First-principles data

We ran DFT-PBEsol on the (101) surface of CSb$_{2}$Ti$_{6}$ (Fm-3m) (14.3 Å thick) and found that its specific surface energy is 1.52 J/m^2.
When the (10-10) surface of AuBaPd$_{2}$ (R-3m) (8.0 Å thick) is calculated with DFT (LDA) (remark: doubtful: it includes the strain energy of another functional's geometry), the specific surface energy is 1.29 J/m^2.